Calculated properties

| Formula | Symmetry | Functional | Remark | Highest phonon wavenumber at q = 0 (without LO–TO splitting) [cm^-1] |
|---|---|---|---|---|
| PbCaTe₂ | P4/mmm | r²SCAN+rVV10 | without LO-TO splitting | 156 |